* tetragonal zirconium oxide sulfide(100) slab, 9.0 Å film: HSE06@PBE computed band gap 2.68 eV
* cristobalite-type BAsO4 in I-4, (100) surface, 6.9 Å film: r2SCAN meta-GGA computed band gap 4.07 eV
* Ni$_2$AuSn, (110)-cut slab, about 9 Å thick, with Bi for the outermost Sn: GGA-PBEsol computed band gap 0.00 eV
* tetragonal ordered In$_{0.5}$Ga$_{0.5}$Bi(001) slab in P$\bar{4}$m2, tetragonal, 9.6 Å film: GGA-PBEsol computed band gap 0.00 eV
* trigonal rubidium hexafluorostannate(IV) (Rb$_2$SnF$_6$) in P$\bar{3}$m1, trigonal, (10$\bar{1}$0) facet, 16.1 Å film: GGA-PBE computed band gap 5.13 eV
* Bi2Sb2SeTe5 in Pm: r2SCAN+D3(BJ) computed band gap 0.40 eV
* cubic thorium monoarsenide (ThAs) in Fm$\bar{3}$m, cubic: HSE06 hybrid DFT computed band gap 0.00 eV
* KInTe2 in I4/mcm, (101) surface, 11.1 Å film: HSE06 hybrid DFT computed band gap 1.97 eV